Calculations on a free-standing (111) film of 5 cation layers cut from monoclinic (P21/c) ZrO2 (with 1 HCl taken up on each face per 49 Å² cell) with PBEsol on r2SCAN+rVV10 geometries (remark: not checked against measurements) yield a surface energy per unit area (mean of both faces, relative to the crystal and free HCl at 0 K) of 0.71 J m⁻², a relative energy ΔE taking the bulk m-phase (P21/c) and isolated HCl at 0 K as zero of 218.2 meV per cation and a binding energy per adsorbed HCl relative to the pristine film (negative for favorable binding) of -1.774 eV.
Calculations on a free-standing (110) film of 8 cation layers cut from polar orthorhombic (Pca21) HfO2 (polar axis c, with 3 HCl taken up on each face per 36 Å² cell) with PBEsol on r2SCAN+rVV10 geometries (remark: not checked against measurements) yield a surface energy per unit area (mean of both faces, relative to the crystal and free HCl at 0 K) of -0.33 J m⁻², a relative energy ΔE taking the bulk m-phase (P21/c) and isolated HCl at 0 K as zero of -32.6 meV per cation, an E_rel of the parent crystal (reference: bulk monoclinic P21/c) of 60.0 meV per cation and a binding energy per adsorbed HCl relative to the pristine film (negative for favorable binding) of -1.524 eV.
Calculations on a free-standing (-111) film of 5 cation layers cut from monoclinic (P21/c) Hf0.5Zr0.5O2 (Hf and Zr in alternate planes, with 1 × (O added as a peroxide) on each face per 44 Å² cell) with one-shot HSE06 on r2SCAN+rVV10 orbitals and geometries (remark: not checked against measurements) yield a surface energy per unit area (mean of both faces, relative to the crystal and free O2 at 0 K) of 1.22 J m⁻², a relative energy ΔE taking the bulk m-phase (P21/c) and isolated O₂ at 0 K as zero of 334.3 meV per cation, a ΔE per O added as peroxide (from bare film + O₂, ΔE < 0 favourable) of 0.373 eV and a change in ionization potential relative to the bare film (from the bulk VBM, averaged over both surfaces) of 0.20 eV.